Q: What does PBEsol give for orthorhombic InLiO (#47) (under 9 GPa)?
A: The density of states within about 0.4 eV of the Fermi energy is 0.136 states/eV per atom.